First-principles data

## demicheleite-(Cl) (bismuth thiochloride), +1% isotropic strain within the (001) plane
PBE+D3(BJ) results
harmonic average of the effective mass of holes over crystal directions: 0.749 m0
total energy per atom referenced to zero strain: 0.529 meV atom⁻¹
mean biaxial stress (tension positive): 0.356 GPa

## AlIn3O6 (R3, rhombohedral), -2.4% strain applied along the [0001] axis
DFT (PBE) results
remark: doubtful
harmonic average of the effective mass of holes over crystal directions: 2.470 m0

## SnGeO2 (Pmc2_1, orthorhombic)
DFT (LDA) results
harmonic average of the effective mass of holes over crystal directions: 0.570 m0

## Ti2HfBa3O9 (P4mm, tetragonal), ε = -3% along [001], all other strain components zero
r2SCAN+rVV10 results
harmonic average of the effective mass of holes over crystal directions: 1.255 m0
total energy per atom referenced to zero strain: 14.05 meV atom⁻¹
uniaxial tensile stress (negative in compression): -11.92 GPa